LiScSe2 [R-3m] was studied in r²SCAN+rVV10, where its density equals 4.29 g cm⁻³, its E_hull (compound itself excluded from the hull) equals -70 meV/atom and its cohesive energy equals 4.65 eV per atom.
Within DFT (r2SCAN), n = 3 Ruddlesden–Popper Sr₄Ti₃O₁₀ is found to have a density of 5.06 g cm⁻³, an E_hull (compound itself excluded from the hull) of -1 meV/atom and a cohesive energy of 6.32 eV per atom.
Within DFT (r2SCAN), Ca₆N₃H₂Br [P3̄m1] is found to have a density of 2.90 g cm⁻³, an E_hull (compound itself excluded from the hull) of 6 meV/atom and a cohesive energy of 3.91 eV per atom.
La₃GdO [Pm3̄m] was studied in DFT (r2SCAN), where its density equals 6.94 g cm⁻³, its cohesive energy equals 4.96 eV per atom and its total density of states (TDOS) at EF equals 0.79 per eV per atom.